r2SCAN+rVV10 predicts that trigonal AlB₃N₂As₂ [No. 156] (on the lattice of AlB3N2P2) has a density of states N(E) averaged over approximately EF ± 0.2 eV of 0.188 states/eV per atom.

DFT-PBE predicts that monoclinic AuK₂F₄ [No. 12] has a density of states N(E) averaged over approximately EF ± 0.2 eV of 0.498 states/eV per atom.

DFT-PBE predicts that orthorhombic Ti₃ScC₄ [No. 65] has a density of states N(E) averaged over approximately EF ± 0.2 eV of 0.270 states/eV per atom.

r2SCAN+SOC gives an atomically thin sheet of MoWTaS₆ (+2.4% biaxial strain in its plane) a density of states N(E) averaged over approximately EF ± 0.2 eV of 0.209 states/eV per atom, an E_strain of 18.39 meV/atom and a mean in-plane 2D stress (positive = tensile) of 3.859 N/m.